the gas-phase dissociation SnFBr3 → SnFBr2 + Br / B2GP-PLYP-D3(BJ)//ωB97X-D3(BJ) (remark: not checked against measurements) / bond strength (BDE, 0 K): 2.96 eV
dissociation of gaseous NbF into Nb and F atoms / r2SCAN-D4//ωB97X-D3(BJ) (remark: not checked against measurements) / bond strength (BDE, 0 K): 5.84 eV
the gas-phase dissociation PO(OH)2 → PO(OH) + OH / B2GP-PLYP-D3(BJ)//ωB97X-D3(BJ) (remark: not checked against measurements) / bond strength (BDE, 0 K): 2.35 eV
gas-phase dissociation HfCpMe → HfCp + CH3 / PBE0-D3(BJ)//ωB97X-D3(BJ) (remark: not checked against measurements) / bond strength (BDE, 0 K): 3.07 eV
reaction GeHF2Cl(g) → GeHF2(g) + Cl(g) / ωB97M-V//ωB97X-D3(BJ) (remark: not checked against measurements) / bond strength (BDE, 0 K): 4.09 eV
dissociation of gaseous CH into C and H atoms / ωB97M-V//ωB97X-D3(BJ) (remark: not checked against measurements) / bond strength (BDE, 0 K): 3.46 eV
gas-phase dissociation PH2(OtBu) → PH2 + OtBu / CCSD(T)//ωB97X-D3(BJ) (remark: not checked against measurements) / bond strength (BDE, 0 K): 3.38 eV
reaction NbFCl2(g) → NbCl2(g) + F(g) / B2GP-PLYP-D3(BJ)//ωB97X-D3(BJ) (remark: not checked against measurements) / bond strength (BDE, 0 K): 5.81 eV
gas-phase dissociation Ru(allyl)I(CO) → Ru(allyl)I + CO / PBE0-D3(BJ)//ωB97X-D3(BJ) (remark: not checked against measurements) / bond strength (BDE, 0 K): 2.14 eV
gas-phase dissociation Hf(OMe)4(CO) → Hf(OMe)3(CO) + OCH3 / PBE0-D3(BJ)//ωB97X-D3(BJ) (remark: not checked against measurements) / bond strength (BDE, 0 K): 4.09 eV
gas-phase dissociation SnCl(NMe2)2 → Sn(NMe2)2 + Cl / r2SCAN-D4//ωB97X-D3(BJ) (remark: not checked against measurements) / bond strength (BDE, 0 K): 2.55 eV
the gas-phase dissociation ZnH(OMe) → Zn(OMe) + H / PBE0-D3(BJ)//ωB97X-D3(BJ) (remark: not checked against measurements) / bond strength (BDE, 0 K): 3.29 eV
reaction Mn(CO)(g) → Mn(g) + CO(g) / ωB97M-V//ωB97X-D3(BJ) (remark: not checked against measurements) / bond strength (BDE, 0 K): 0.00 eV
reaction NbOBr3(g) → NbBr3(g) + O(g) / r2SCAN-D4//ωB97X-D3(BJ) (remark: not checked against measurements) / bond strength (BDE, 0 K): 7.65 eV
reaction ZrHCl2(g) → ZrHCl(g) + Cl(g) / PBE0-D3(BJ)//ωB97X-D3(BJ) (remark: not checked against measurements) / bond strength (BDE, 0 K): 5.26 eV
gas-phase dissociation SiMe3(NHtBu) → SiMe2(NHtBu) + CH3 / PBE0-D3(BJ)//ωB97X-D3(BJ) (remark: not checked against measurements) / bond strength (BDE, 0 K): 3.72 eV
reaction POBr2(g) → PBr2(g) + O(g) / r2SCAN-D4//ωB97X-D3(BJ) (remark: not checked against measurements) / bond strength (BDE, 0 K): 5.02 eV
gas-phase dissociation Mo(EtCp)2H2 → Mo(EtCp)2H + H / ωB97M-V//ωB97X-D3(BJ) (remark: not checked against measurements) / bond strength (BDE, 0 K): 2.76 eV
the gas-phase dissociation Sn(NEtMe)3 → Sn(NEtMe)2 + NEtMe / B2GP-PLYP-D3(BJ)//ωB97X-D3(BJ) (remark: not checked against measurements) / bond strength (BDE, 0 K): 0.73 eV
reaction Ru(CO)5(g) → Ru(CO)4(g) + CO(g) / PBE0-D3(BJ)//ωB97X-D3(BJ) (remark: not checked against measurements) / bond strength (BDE, 0 K): 1.44 eV
the gas-phase dissociation TiCpH2 → TiH2 + Cp / ωB97M-V//ωB97X-D3(BJ) (remark: not checked against measurements; unsure, as CCSD(T) disagrees) / bond strength (BDE, 0 K): 4.04 eV
gas-phase dissociation ZnH(NEtMe) → ZnH + NEtMe / CCSD(T)//ωB97X-D3(BJ) (remark: not checked against measurements) / bond strength (BDE, 0 K): 3.27 eV
gas-phase dissociation Mo(NtBu)2 → Mo(NtBu) + NtBu / ωB97M-V//ωB97X-D3(BJ) (remark: not checked against measurements; a ground state's spin is unsure) / bond strength (BDE, 0 K): 4.54 eV
gas-phase dissociation Ti(NH2)(NMe2) → Ti(NMe2) + NH2 / CCSD(T)//ωB97X-D3(BJ) (remark: not checked against measurements; a structure keeps a stray imaginary mode; a ground state's spin is unsure) / bond strength (BDE, 0 K): 4.25 eV
reaction PtO(OH)2(g) → PtO(OH)(g) + OH(g) / PBE0-D3(BJ)//ωB97X-D3(BJ) (remark: not checked against measurements) / bond strength (BDE, 0 K): 2.21 eV
gas-phase dissociation Zr(OMe)4(CO) → Zr(OMe)4 + CO / PBE0-D3(BJ)//ωB97X-D3(BJ) (remark: not checked against measurements) / bond strength (BDE, 0 K): 0.10 eV
reaction NbO2F(g) → NbOF(g) + O(g) / ωB97M-V//ωB97X-D3(BJ) (remark: not checked against measurements) / bond strength (BDE, 0 K): 6.68 eV
gas-phase dissociation SiH(OMe) → SiH + OCH3 / r2SCAN-D4//ωB97X-D3(BJ) (remark: not checked against measurements) / bond strength (BDE, 0 K): 4.40 eV
reaction CF3CHFCF3(g) → CF3CHF(g) + CF3(g), parent molecule: 1,1,1,2,3,3,3-heptafluoropropane / PBE0-D3(BJ)//ωB97X-D3(BJ) (remark: not checked against measurements) / bond strength (BDE, 0 K): 3.72 eV
reaction GaCl2(PH3)(g) → GaCl(PH3)(g) + Cl(g) / B2GP-PLYP-D3(BJ)//ωB97X-D3(BJ) (remark: not checked against measurements) / bond strength (BDE, 0 K): 2.33 eV
gas-phase dissociation GaMe3(PMe3) → GaMe3 + PMe3 / r2SCAN-D4//ωB97X-D3(BJ) (remark: not checked against measurements) / bond strength (BDE, 0 K): 0.82 eV
reaction HfF4(C2H4)(g) → HfF4(g) + C2H4(g) / PBE0-D3(BJ)//ωB97X-D3(BJ) (remark: not checked against measurements) / bond strength (BDE, 0 K): 0.32 eV